rev-vdW-DF2 run on SiBr2I adspecies on the Si termination of C54 TiSi2(111) finished: nearest-neighbour Si_ads–Ti_surf distance = 2.57 Å, d_min(Si_ads-Si_surf) = 2.80 Å, nearest-neighbour I_ads–Si_surf distance = 2.99 Å, intra-adsorbate Br–Si bond length = 2.30 Å, intra-adsorbate Si–I bond length = 2.64 Å